Calculated properties

low-density amorphous InGaZnO$_{4}$ (5.53 g/cm³), O atom (bonded to 1 In and 3 Zn; 2.77 Å from the defect) at an O vacancy holding one H (charge -1; as H on metal; the missing O was bonded to 1 In, 1 Ga and 1 Zn; nearest metals Zn at 1.8 Å, In at 2.4 Å, Ga at 2.8 Å, In at 2.9 Å and Zn at 3.0 Å) by LAK on r²SCAN geometries (remark: such values missed their lab check; a learned potential made the glass; metals trap two of the electrons, and in HSE06 such forms are almost never as stable as charge +1; includes a lasting rearrangement of the glass) => ¹⁷O quadrupole coupling C_Q (eQV_zz/h) 1.63 MHz